Simulation summary

With DFT-r2SCAN, we obtain for Ag$_{4}$LaMg$_{6}$ [P-6m2, #187] a reflectivity (450 nm) of 59 %, a reflectivity (550 nm) of 65 %, a reflectivity (633 nm) of 74 % and a reflectivity (650 nm) of 74 %.
Calculations on Al$_{3}$NiSc [P2$_{1}$/m, #11] with DFT-r2SCAN yield a reflectivity (450 nm) of 53 %, a reflectivity (550 nm) of 51 %, a reflectivity (633 nm) of 55 % and a reflectivity (650 nm) of 56 %.
Calculations on B$_{3}$Ir$_{3}$RhZn [Pmmm, #47] with DFT-r2SCAN yield a reflectivity (450 nm) of 44 %, a reflectivity (550 nm) of 43 %, a reflectivity (633 nm) of 45 % and a reflectivity (650 nm) of 45 %.
Calculations on Ti6Ru5Ga [Immm] with DFT-r2SCAN yield a reflectivity (450 nm) of 57 %, a reflectivity (550 nm) of 56 %, a reflectivity (633 nm) of 55 % and a reflectivity (650 nm) of 55 %.
With DFT-r2SCAN, we obtain for Fe [R-3m, #166] a reflectivity (450 nm) of 55 %, a reflectivity (550 nm) of 56 %, a reflectivity (633 nm) of 58 % and a reflectivity (650 nm) of 58 %.
With DFT-r2SCAN, we obtain for La4Mg3 [I4/mmm] a reflectivity (450 nm) of 68 %, a reflectivity (550 nm) of 69 %, a reflectivity (633 nm) of 70 % and a reflectivity (650 nm) of 69 %.
Calculations on AgAuMg$_{2}$ [P4/mmm, #123] with DFT-r2SCAN yield a reflectivity (450 nm) of 86 %, a reflectivity (550 nm) of 84 %, a reflectivity (633 nm) of 78 % and a reflectivity (650 nm) of 76 %.
Calculations on Ca$_{3}$Ni$_{3}$Zn$_{8}$ [Immm, #71] with DFT-r2SCAN yield a reflectivity (450 nm) of 61 %, a reflectivity (550 nm) of 65 %, a reflectivity (633 nm) of 67 % and a reflectivity (650 nm) of 67 %.
With DFT-r2SCAN, we obtain for AgPd$_{5}$Pt$_{4}$ [P4/mmm, #123] a reflectivity (450 nm) of 66 %, a reflectivity (550 nm) of 72 %, a reflectivity (633 nm) of 76 % and a reflectivity (650 nm) of 77 %.
Calculations on Sb$_{3}$SeSn$_{4}$ [Cmmm, #65] with r2SCAN+rVV10 yield a reflectivity (450 nm) of 78 %, a reflectivity (550 nm) of 76 %, a reflectivity (633 nm) of 73 % and a reflectivity (650 nm) of 73 %.
With DFT-r2SCAN, we obtain for In$_{2}$Nb$_{4}$Ta$_{5}$ [C2/m, #12] a reflectivity (450 nm) of 49 %, a reflectivity (550 nm) of 55 %, a reflectivity (633 nm) of 58 % and a reflectivity (650 nm) of 58 %.
With DFT-r2SCAN, we obtain for CaAu6In [Amm2] a reflectivity (450 nm) of 59 %, a reflectivity (550 nm) of 77 %, a reflectivity (633 nm) of 81 % and a reflectivity (650 nm) of 82 %.
Calculations on Zr2Cu [I4/mcm] with DFT-r2SCAN yield a reflectivity (450 nm) of 53 %, a reflectivity (550 nm) of 59 %, a reflectivity (633 nm) of 65 % and a reflectivity (650 nm) of 66 %.
Calculations on beta-HgS with r2SCAN+rVV10 yield a reflectivity (450 nm) of 31 %, a reflectivity (550 nm) of 27 %, a reflectivity (633 nm) of 26 % and a reflectivity (650 nm) of 26 %.
Calculations on Pt$_{3}$Si [C2/m, #12] with DFT-r2SCAN yield a reflectivity (450 nm) of 51 %, a reflectivity (550 nm) of 56 %, a reflectivity (633 nm) of 56 % and a reflectivity (650 nm) of 56 %.
With DFT-r2SCAN, we obtain for CuRh$_{2}$V [Pmmn, #59] a reflectivity (450 nm) of 70 %, a reflectivity (550 nm) of 67 %, a reflectivity (633 nm) of 65 % and a reflectivity (650 nm) of 65 %.
With DFT-r2SCAN, we obtain for Al$_{3}$CuTi$_{2}$ [R-3m, #166] a reflectivity (450 nm) of 48 %, a reflectivity (550 nm) of 53 %, a reflectivity (633 nm) of 54 % and a reflectivity (650 nm) of 55 %.
Calculations on CuLa$_{2}$Sn$_{3}$ [Fmmm, #69] with DFT-r2SCAN yield a reflectivity (450 nm) of 46 %, a reflectivity (550 nm) of 48 %, a reflectivity (633 nm) of 50 % and a reflectivity (650 nm) of 51 %.
Calculations on Bi$_{4}$Mg$_{4}$Pd$_{5}$ [R3m, #160] with DFT-r2SCAN yield a reflectivity (450 nm) of 49 %, a reflectivity (550 nm) of 38 %, a reflectivity (633 nm) of 34 % and a reflectivity (650 nm) of 35 %.
With DFT-r2SCAN, we obtain for monoclinic Pd$_{4}$Cu$_{2}$B [C2/m] a reflectivity (450 nm) of 50 %, a reflectivity (550 nm) of 57 %, a reflectivity (633 nm) of 62 % and a reflectivity (650 nm) of 63 %.
With r2SCAN+rVV10, we obtain for BiTi [P4/nmm, #129] a reflectivity (450 nm) of 45 %, a reflectivity (550 nm) of 46 %, a reflectivity (633 nm) of 50 % and a reflectivity (650 nm) of 50 %.
Calculations on LaMg$_{2}$ [P6$_{3}$/mmc, #194] with DFT-r2SCAN yield a reflectivity (450 nm) of 62 %, a reflectivity (550 nm) of 69 %, a reflectivity (633 nm) of 69 % and a reflectivity (650 nm) of 68 %.
Calculations on Y2Ir5P2 [P4/mmm] with DFT-r2SCAN yield a reflectivity (450 nm) of 55 %, a reflectivity (550 nm) of 56 %, a reflectivity (633 nm) of 57 % and a reflectivity (650 nm) of 57 %.
With DFT-r2SCAN, we obtain for Au$_{2}$BaSn [R-3m, #166] a reflectivity (450 nm) of 37 %, a reflectivity (550 nm) of 54 %, a reflectivity (633 nm) of 65 % and a reflectivity (650 nm) of 65 %.
With DFT-r2SCAN, we obtain for AuMg$_{4}$Rh [C2/m, #12] a reflectivity (450 nm) of 58 %, a reflectivity (550 nm) of 58 %, a reflectivity (633 nm) of 57 % and a reflectivity (650 nm) of 58 %.
With r2SCAN+rVV10, we obtain for Ba$_{4}$PSb [P4/mmm, #123] a reflectivity (450 nm) of 32 %, a reflectivity (550 nm) of 26 %, a reflectivity (633 nm) of 24 % and a reflectivity (650 nm) of 24 %.
Calculations on CuHfPt$_{2}$ [P4/mmm, #123] with DFT-r2SCAN yield a reflectivity (450 nm) of 49 %, a reflectivity (550 nm) of 53 %, a reflectivity (633 nm) of 50 % and a reflectivity (650 nm) of 50 %.
Calculations on Ge$_{4}$Na$_{3}$Pt$_{4}$ [I-43m, #217] with DFT-r2SCAN yield a reflectivity (450 nm) of 47 %, a reflectivity (550 nm) of 45 %, a reflectivity (633 nm) of 42 % and a reflectivity (650 nm) of 42 %.
Calculations on Sr2Cu3Ga2 [C2/m] with DFT-r2SCAN yield a reflectivity (450 nm) of 48 %, a reflectivity (550 nm) of 55 %, a reflectivity (633 nm) of 56 % and a reflectivity (650 nm) of 56 %.
Calculations on Ca8RhZn2 [C2/m] with DFT-r2SCAN yield a reflectivity (450 nm) of 53 %, a reflectivity (550 nm) of 56 %, a reflectivity (633 nm) of 60 % and a reflectivity (650 nm) of 60 %.
Calculations on SeTa$_{2}$ [P4/nmm, #129] with r2SCAN+rVV10 yield a reflectivity (450 nm) of 42 %, a reflectivity (550 nm) of 44 %, a reflectivity (633 nm) of 54 % and a reflectivity (650 nm) of 55 %.
With DFT-r2SCAN, we obtain for YAuZn [P63/mmc] a reflectivity (450 nm) of 43 %, a reflectivity (550 nm) of 60 %, a reflectivity (633 nm) of 60 % and a reflectivity (650 nm) of 60 %.